formula, symmetry, theory, mh* along b [m_e], hole effective mass at 2 degrees from the crystallographic a direction [m_e], hole effective mass at 2 degrees from the direction perpendicular to the ab plane [m_e]
K3Np2PuTe6, C2/m, r2SCAN+rVV10, 0.81, 1.6, 16